* a-InGaZnO4, O atom (bonded to 2 In and 2 Zn; 2.78 Å from the defect) at interstitial H (charge -1; as H on metal; nearest metals Zn at 1.7 Å, In at 2.1 Å, Zn at 2.9 Å, Ga at 3.0 Å and In at 3.2 Å): HSE06 on r²SCAN geometries (remark: such values missed their lab check; a learned potential made the glass; usually not the lowest form at this charge; includes a lasting rearrangement of the glass) quadrupole coupling C_Q of ¹⁷O 2.15 MHz